Simulation summary

Formula	Symmetry	System	Functional	Remark	Result
F at the coincidence interface of Rh(111) with N-terminated wurtzite AlN(000-1)	-	one solute atom per 0.75 nm², matched at 4:3 surface cells, rotated by 30°, AlN strained by -0.1% and -0.1%	RPBE	the same calculation in r2SCAN missed its lab check; an idealized interface, with no sites tried inside the AlN; a lower, rearranged form isn't counted; a lower, rearranged form on a fracture surface isn't counted	Rice-Wang embrittlement energy per solute atom, signed negative for embrittlers and positive for cohesion enhancers, solute ending up on the Rh fracture surface -1.96 eV
the gas-phase dissociative electron attachment e⁻ + CoHCl2 → CoHCl⁻ + Cl	-	-	B2GP-PLYP-D3(BJ)//ωB97X-D3(BJ)	not checked against measurements; spin-contaminated	0 K thermochemical threshold energy 0.13 eV
subsurface interstitial O under the Ta(110) surface	-	1.6 O atoms/nm², most stable site 2.15 to 4.3 Å deep	rev-vdW-DF2	-	maximum host-atom displacement 0.48 Å; elastic energy of the host crystal 0.98 eV
an O vacancy holding one H in amorphous InGaZnO4 of low density (5.24 g/cm³)	-	mean over sites	HSE06 + transition-state theory with r²SCAN prefactors	a learned potential made the glass; not checked against measurements	log10(k/s⁻¹) of the lowest-barrier metal-to-metal H hop at 100 °C, q = +1 -4.2; log10(k/s⁻¹) of the lowest-barrier metal-to-metal H hop at 250 °C, q = +1 0.8; log10(k/s⁻¹) of the lowest-barrier metal-to-metal H hop at 400 °C, q = +1 3.6
the gas-phase reaction [YMe3]2 → 2 YMe3	-	-	PBE0-D3(BJ)	not checked against measurements	reaction enthalpy for dissociation at 298 K 223.6 kJ/mol; entropy of reaction, ΔS_rxn (T = 298 K, P = 1 bar) 200 J/(mol K)
bimolecular gas-phase addition step SiH₄ + RuO₄ → RuH(O)₃(SiH₃O)	-	-	ωB97X-D3(BJ)	a species has a lower, rearranged form	Si···H distance for the cleaved bond in the product 4.26 Å; Mayer's bond order for the ruptured silicon-hydrogen bond in the reaction product 0.00; distance between the newly bonded Ru and H atoms in the product 1.58 Å; Mayer bond order between the newly bonded Ru and H atoms in the product 0.83; distance between the newly bonded Si and O atoms in the product 1.67 Å; Mayer bond order between the newly bonded Si and O atoms in the product 1.00
(La, Cl) co-doped rutile TiO₂ with 1 La replacing Ti and 1 Cl replacing O in 8 formula units	-	lowest arrangement found, stress-free, space group Imm2, the ideal rutile cell's axes a ≤ b, single domain at 0 K and fixed strain	r²SCAN+rVV10 with PBEsol's Born charges and ε∞	this method missed its lab check; the cell is polar, so this may be a frozen ferroelectric's response; undoped rutile TiO2 comes out much too soft	εr along b between E = −1 and +1 MV/cm 50.1; field-induced polarization at 1 MV/cm along the b axis, for the stiffer field polarity 4.35 μC cm⁻²; energy storage density at 1 MV/cm along b, in the stiffer direction 2.14 J/cm³; P_ind along b at 1 MV/cm (softer field polarity) 4.35 μC cm⁻²; energy-storage density W at E = 1 MV/cm (E ∥ b, softer polarity) 2.15 J/cm³
F₂/Si(100)-(2×1)-Cl (one Cl bonded to each dimer atom)	-	coverage 0.85 per nm², intact	r²SCAN+rVV10	at best metastable, as a reacted form is lower in r2SCAN+rVV10	adsorption-induced deformation energy of the surface 0.00 eV; adsorbate distortion energy 0.01 eV; adsorbate-slab interaction energy, excluding deformation energies -0.14 eV; E_ads,nl (nonlocal dispersion part of the adsorption energy) -0.07 eV; ΔE_ZPE on adsorption 0.01 eV; highest harmonic vibrational frequency of the adsorbate 909 cm-1
reaction MgI(g) → Mg(g) + I(g)	-	-	r²SCAN-D4//ωB97X-D3(BJ)	not checked against measurements	ΔE_diss(0 K) 2.23 eV
unimolecular decomposition of Si₂Cl₆ to 2 SiCl₃ in the gas phase	-	-	ωB97M-V//ωB97X-D3(BJ)	not checked against measurements	ΔE_diss(0 K) 3.36 eV
the gas-phase ion-pair formation e⁻ + SO2Cl2 → SO2Cl⁺ + Cl⁻ + e⁻	-	-	PBE0-D3(BJ)//ωB97X-D3(BJ)	not checked against measurements	0 K thermochemical threshold energy 9.04 eV
amorphous indium gallium oxide with an atomic In:Ga ratio of 1:2	-	Ga atom (bonded to 4 O; 3.26 Å from the defect) at an O vacancy holding one H (charge -1; as H on metal; the missing O was bonded to 4 In; nearest metals In at 2.0 Å, In at 2.1 Å, In at 2.2 Å, In at 2.8 Å and Ga at 3.3 Å)	r2SCAN	such values missed their lab check; a learned potential made the glass; metals trap two of the electrons, and in HSE06 such forms are almost never as stable as charge +1	C_Q(⁷¹Ga) 7.5 MHz; η (EFG) 0.31
amorphous indium gallium oxide with an atomic In:Ga ratio of 1:1	-	O atom (bonded to 2 In and 2 Ga; 3.65 Å from the defect) at interstitial H (charge +1; as a hydroxyl; nearest metals In at 2.7 Å, In at 2.7 Å, In at 2.7 Å, Ga at 3.0 Å and In at 3.3 Å)	r2SCAN	not checked against measurements; a learned potential made the glass; without the cell's charged background, about 0.2 eV higher per unit of positive charge; with the core hole its sign may differ	initial-state contribution to the O 1s binding energy shift from the average over O atoms in the defect-free film 0.24 eV; O 1s BE shift (initial state only, same atom, defective minus pristine) 0.07 eV
a-In–Ga–Zn–O with cation ratio In:Ga:Zn = 5:1:6	-	O atom (bonded to 1 In and 3 Zn at 1.88 to 2.19 Å), defect-free, quenched sample 4	r²SCAN with semicore states	such values missed their lab check; a learned potential made the glass	electric quadrupole coupling constant C_Q of the O-17 nucleus -2.80 MHz
alpha-quartz SiO₂	P3₂21, trigonal	N substituting for O paired with the Cu interstitial, charge +2, C1 symmetry	PBEsol at r²SCAN's lattice	-	average distance between the defect N atom and 2 neighboring Si atoms 1.750 Å
gaseous GeMeBr⁺	-	doublet, cation of: bromo(methyl)germanium	ωB97X-D3(BJ)	-	distance between the germanium and carbon atoms 1.965 Å; distance between the germanium and bromine atoms 2.209 Å; Br-Ge-C bond angle 116 °
diamond-cubic Ge	-	P substitutional paired with the O interstitial, at the measured lattice, charge +1, atom: P with 1 O at 1.57 Å and 3 Ge at 2.38 to 2.39 Å, part of the defect	r2SCAN	-	ground-state Bader charge of P 0.56 e
the gas-phase dissociative electron attachment e⁻ + ZrCl2Br2 → ZrCl2Br⁻ + Br	-	-	CCSD(T)//ωB97X-D3(BJ)	not checked against measurements; a ground state's spin is unsure	0 K thermochemical threshold energy 2.76 eV
Cl₂ adsorbed on the bare (0001) facet of Ti	-	coverage 0.84 per nm², reacted: split into 2 × Cl (on Ti), 1 Cl-Cl bond opened	r²SCAN+rVV10	this method missed its lab check; the slab's magnetism is unchecked; the slab's magnetism is probably much exaggerated	ΔE_ads, reactive, from the gas phase (exothermic < 0) -7.77 eV
2,2,6,6-tetramethyl-3,5-heptanedione (enol) adsorbed on bare Ru(0001)	-	coverage 0.63 per nm², intact	rev-vdW-DF2	the same calculation in r2SCAN+rVV10 missed its lab check	adsorbate binding energy Eb (more negative = stronger binding) -1.99 eV
a-HfO₂ slab with 6.7 surface OH per nm²	-	tricarbonyl(trimethylenemethane)ruthenium adsorbed on a full inhibitor layer of (dimethylamino)trimethylsilane (bound by SiMe3(NMe2) + H* → SiC3H9* + C2H7N; 2.5 per nm²), less one molecule per cell,, 1.19 nm² cell	HSE06-D3(BJ)//r²SCAN+rVV10	not checked against measurements; one patch of a glass that a learned potential made	non-dissociative adsorption energy (negative if bound) -0.91 eV
reaction HCl + Al(OH)₂(OAlF₂(H₂O))(H₂O) → AlF₂Cl(H₂O) + Al(OH)₃(H₂O) in water	-	undissociated molecules at 1 mol/L in pure water, no explicit solvent	LC-ωPBE-D3(BJ)/SMD//B3LYP-D4	checked against only a few measurements	ΔG at 25 °C 8.1 kJ/mol
a-Al₂O₃ slab with 7.2 surface OH per nm²	-	reaction C2H5S2* + H* → ethanedithiol at a full inhibitor layer of 1,2-ethanedithiol (bound by ethanedithiol + OH* → C2H5S2* + H2O; 2.7 per nm²), 1.11 nm² cell	transition-state theory on optB88-vdW//r²SCAN+rVV10	r2SCAN+rVV10 missed its lab check on layers' densities and losses; one patch of a glass that a learned potential made; the reference surface relaxed to a lower form; the slab has a lower form	Arrhenius activation energy of the forward reaction at 250 °C 0.14 eV; common logarithm of the forward-reaction rate coefficient in s⁻¹ at 250 °C 11.8; log10(k_−1/s⁻¹) for the reverse step at 250 °C 9.3; EA (Arrhenius) for volatile product desorption at 250 °C 1.15 eV; base-10 logarithm of the product desorption rate constant in s⁻¹ at 250 °C 6.5
wurtzite GaN alloyed with La at 16.7% of the cation sites	-	(0001) film at -3% biaxial strain, one quasi-random Ga40La8N48 cell	r²SCAN+rVV10	not checked against measurements	electromechanical coupling coefficient k_t² 0.6 %
wurtzite ZnO with Mg on 50% of the cation sites	-	(0001) film at +1% biaxial strain, one quasi-random Zn24Mg24O48 cell	LDA	not checked against measurements	longitudinal acoustic velocity along c (open circuit) 6.80 km/s
the reaction CH3N(C)CH2CN(CH3)CH3* → CH3N(C)CH2CN(CH2)CH3* + H* on Ni(111)	-	-	RPBE//rev-vdW-DF2	not checked against measurements	ΔEr (each adsorbed species calculated separately) 0.07 eV
gas-phase reaction TiCp(NMe2)3 + H2O → Ti(NMe2)3(OH) + CpH	-	-	CCSD(T)//PBE0-D3(BJ)	not checked against measurements	enthalpy change of the reaction at 298 K 15.2 kJ/mol
homogeneous gas reaction NbBr₅ + SiH₂ → Nb(SiH₂Br)Br₄ (bond insertion)	-	-	ωB97X-D3(BJ)	-	Nb–Br bond distance (reacting bond, first reactant) 2.45 Å; Mayer bond order of the first reactant's reacting niobium–bromine bond 1.16; Hirshfeld charge of Nb in the first reactant 0.61 e
hydrogen interstitial defect in amorphous In-Ga-Zn oxide of metal composition In:Ga:Zn = 1:1:4	-	156-atom sample no. 6, Fermi level at the conduction band minimum, against ½H2	HSE06	a learned potential made the glass; the activation energy is too high, to judge by measurements	sum of the lowest formation energy and the long-range migration barrier, charge +1 0.26 eV
gas-phase reaction PtO2 → Pt + O2	-	-	r²SCAN+rVV10//PBE0-D3(BJ)	not checked against measurements; spin-orbit coupling is treated only roughly; a ground state's spin is unsure	molar reaction enthalpy at 298 K 354.4 kJ/mol
Σ41 (443)[1-10] symmetric tilt grain boundary in CsCl-type RuAl	-	-	PBEsol	not checked against measurements	work of separation into two free surfaces 4.57 J/m2
gas-phase reaction e + CuHF → CuF + H⁺ + 2e	-	-	CCSD(T)//ωB97X-D3(BJ)	not checked against measurements	0 K thermochemical threshold energy 15.41 eV